{"formula": "unsupported (001) nanosheet comprising 6 cationic layers of orthorhombic Pca21-ZrO2", "case": "polar axis ∥ c, 1×2 cell (53 Å²), per cell: 2 OH⁻ added on the (+) face, as many H⁺ on the (−) face, 1 mid-film Zr replaced by Zn, 1 O vacancy", "xc": "LDA on r²SCAN+rVV10 geometries", "remark": "not checked against measurements; the doped film is only metastable; includes a rearrangement of a face; sensitive to the arrangement of H; its sign can depend on which middle layer the dopants took", "doping-induced shift of the vacuum level at the positive polar face relative to that at the negative polar face [eV]": -1.45}
{"formula": "unsupported (111) nanosheet comprising 6 cationic layers of orthorhombic Pca21-HfO2", "case": "P along c, 1 × (+OH⁻ positive face, +H⁺ negative face), 2 Y-for-Hf substitution and 1 V_O per 45 Å² surface cell, dopants in the inner middle layers", "xc": "PBEsol on r²SCAN+rVV10 geometries", "remark": "not checked against measurements; sensitive to the arrangement of H; its sign can depend on which middle layer the dopants took", "doping-induced shift of the vacuum level at the positive polar face relative to that at the negative polar face [eV]": 0.03}
{"formula": "unsupported (111) nanosheet comprising 6 cationic layers of orthorhombic Pca21-ZrO2", "case": "polar axis along c, 1×2 supercell (92 Å²) with 2 OH⁻ adsorbed on the positive surface and 2 H⁺ on the negative surface, 2 La substituting for Zr and 1 oxygen vacancy, dopants in the outermost cation layer of the positive polar surface", "xc": "r²SCAN+rVV10", "remark": "not checked against measurements; sensitive to the arrangement of H", "doping-induced shift of the vacuum level at the positive polar face relative to that at the negative polar face [eV]": -0.16}
{"formula": "a free-standing (101) film of 6 cation layers cut from tetragonal (P42/nmc) Hf0.5Zr0.5O2", "case": "indexed on a 3.6 × 3.6 × 5.2 Å cell, Hf and Zr in alternate planes, with 2 H2O taken up on each face, doped with 2 La for Hf and 1 O vacancy per 45 Å² cell, dopants in the second cation layer at the face with the higher vacuum level before doping", "xc": "r²SCAN on r²SCAN+rVV10 geometries", "remark": "not checked against measurements; sensitive to the arrangement of H", "change in the vacuum-level step ΔE_vac due to doping (high-E_vac minus low-E_vac surface, labeled before doping) [eV]": 0.61}
{"formula": "unsupported (001) nanosheet comprising 6 cationic layers of orthorhombic Pca21-ZrO2", "case": "polar axis ∥ c, 1×2 cell (53 Å²), per cell: 2 OH⁻ added on the (+) face, as many H⁺ on the (−) face, 2 mid-film Zr replaced by Ga, 1 O vacancy", "xc": "PBEsol on r²SCAN+rVV10 geometries", "remark": "not checked against measurements; the doped film is only metastable; includes a rearrangement of a face; sensitive to the arrangement of H; its sign can depend on which middle layer the dopants took", "doping-induced shift of the vacuum level at the positive polar face relative to that at the negative polar face [eV]": -0.78}
{"formula": "a free-standing (111) film of 6 cation layers cut from polar orthorhombic (Pca21) HfO2", "case": "polar axis c, with 1 × (OH⁻ added on the positive face and H⁺ added on the negative face), doped with 2 N for O and 1 O vacancy per 45 Å² cell, dopants in the outermost cation layer at the polarization's positive face", "xc": "PBEsol on r²SCAN+rVV10 geometries", "remark": "not checked against measurements; includes a lasting rearrangement of the host; sensitive to the arrangement of H", "doping-induced shift of the vacuum level at the positive polar face relative to that at the negative polar face [eV]": 0.01}
{"formula": "unsupported (001) nanosheet comprising 6 cationic layers of orthorhombic Pca21-Hf0.5Zr0.5O2", "case": "polar axis c, Hf and Zr in alternate planes, 1×2 cell, with 2 × (OH⁻ added on the positive face and H⁺ added on the negative face), doped with 1 Y for Hf and 1 interstitial H per 53 Å² cell, dopants in the outermost cation layer at the polarization's positive face", "xc": "PBEsol on r²SCAN+rVV10 geometries", "remark": "not checked against measurements; includes a lasting rearrangement of the host; sensitive to the arrangement of H", "doping-induced shift of the vacuum level at the positive polar face relative to that at the negative polar face [eV]": -0.52}
{"formula": "unsupported (001) nanosheet comprising 6 cationic layers of orthorhombic Pca21-ZrO2", "case": "polar axis ∥ c, 1×2 cell (53 Å²), per cell: 2 OH⁻ added on the (+) face, as many H⁺ on the (−) face, 2 mid-film Zr replaced by Dy, 1 O vacancy", "xc": "r²SCAN on r²SCAN+rVV10 geometries", "remark": "not checked against measurements; the doped film is only metastable; includes a rearrangement of a face; sensitive to the arrangement of H; its sign can depend on which middle layer the dopants took", "doping-induced shift of the vacuum level at the positive polar face relative to that at the negative polar face [eV]": -1.40}